FrPaS₃ in Pm3̄m, no. 221 was studied in HSE06, where its computed least direct gap equals 2.08 eV, its computed band gap with spin-orbit coupling equals 1.83 eV and its computed least direct gap with spin-orbit coupling equals 1.83 eV.
ordered Hf$_{0.25}$Ti$_{0.75}$Fe in P4/mmm was studied in r2SCAN, where its plasma frequency equals 2.98 eV, its rms Fermi velocity equals 5.02 ×10⁵ m/s, its resistivity times mean free path equals 29.5 ×10⁻¹⁶ Ω m², its lowest plasma frequency equals 2.93 eV, its highest plasma frequency equals 3.08 eV and its resistivity times mean free path along best axis equals 27.7 ×10⁻¹⁶ Ω m².
TaRhIrAl in I-4m2 was studied in r2SCAN, where its electrons per atom (filled shells, Al 3p) equals 2.3 and its band centre from the Fermi level (filled shells, Al 3p) equals -4.49 eV.
Au3O4 in P21/c was studied in r2SCAN (remark: metallic, and in good metals electrons carry most of the heat), where its bulk over shear modulus equals 2.80, its longitudinal sound speed equals 3.41 km/s, its transverse sound speed equals 1.68 km/s, its mean sound speed equals 1.89 km/s, its Debye temperature equals 233 K and its minimum lattice thermal conductivity equals 0.65 W/(m K).
Within r2SCAN, Lu$_3$SbO$_7$ in P-1 is found to have an energy above hull of 0.0 meV/atom, a cohesive energy of 6.42 eV/atom, a density of 9.05 g/cm³ and a formation energy with spin-orbit coupling of -3.194 eV/atom.
NbCoNiRh in Pmmm was studied in r2SCAN, where its interband ε2 (3 eV) equals 31 and its interband ε2 (5 eV) equals 8.5.
Within r2SCAN, Y$_2$AuZn$_4$Al$_3$ in P-4m2 is found to have a mean Bader charge (Y) of 1.66 e, a mean Bader charge (Au) of -1.39 e, a mean Bader charge (Zn) of -1.09 e and a mean Bader charge (Al) of 0.80 e.
Sr₂HfNbO₆ in C2/m, no. 12 was studied in r2SCAN, where its mean Bader basin volume (Sr) equals 16.4 Å³, its mean Bader basin volume (Hf) equals 9.9 Å³, its mean Bader basin volume (Nb) equals 9.7 Å³ and its mean Bader basin volume (O) equals 13.6 Å³.
Within r2SCAN+rVV10, C$_9$H$_9$NO$_2$ in P-1 is found to have a hole mass (at 13° from a) of 2.7 m_e, a hole mass (at 15° from the normal to the ac plane) of 8.9 m_e and a hole mass (at 15° from the normal to the ab plane) of 29 m_e.
Within r2SCAN, Zr$_2$CoPdCu in P2$_1$/m is found to have a magnetic moment of 0.00 μB/atom.
Within r2SCAN, Ba$_4$Sr$_5$Zn$_2$ in P2/m is found to have a nearest neighbours (Zn–Zn) of 3.19 Å, a nearest neighbours (Ba–Zn) of 3.41 Å, a nearest neighbours (Sr–Zn) of 3.69 Å and a nearest neighbours (Sr–Sr) of 4.01 Å.
Ti$_3$Ni$_4$Si$_4$ in Immm was studied in r2SCAN, where its permittivity at 633 nm (ε1) equals 4.8 and its permittivity at 633 nm (ε2) equals 25.
Within r2SCAN, Ba$_3$PdGa$_3$ in Cmcm is found to have a states at the Fermi level of 0.65 per eV per atom.
Within r2SCAN, Sc$_4$FeSe in Pnma is found to have a nearest neighbours (Sc–Fe) of 2.63 Å and a nearest neighbours (Sc–Se) of 2.83 Å.
Within r2SCAN shifted to the HSE06 gap, Li$_2$MgSiS$_4$ in Pmn2$_1$ is found to have a refractive index at 589 nm (along a) of 2.06, a refractive index at 589 nm (along b) of 2.05 and a refractive index at 589 nm (along c) of 2.07.
Within r2SCAN, Sc$_6$Zn$_2$ON in Fm-3m is found to have a mean Bader charge (Sc) of 1.42 e, a mean Bader charge (Zn) of -2.41 e, a mean Bader charge (O) of -1.59 e and a mean Bader charge (N) of -2.09 e.